DFT results

With r²SCAN, we obtain for the (100) face of Ca-Sc-Pt-Al compound CaScPt2Al (I-4m2, no. 119) (6.2 Å thick film) an average nearest-neighbor distance ⟨dNN⟩ of 2.631 Å, a distance between the top and bottom atomic planes of the slab of 4.316 Å and a smallest interatomic separation of 2.477 Å.
With HSE, we obtain for the (11-20) face of iridium nickel antimonide (IrNi2Sb6) (P-31m, no. 162) (13.3 Å thick film) a density of electronic states g(E) within roughly 0.2 eV on either side of the Fermi level of 0.320 states/eV per atom.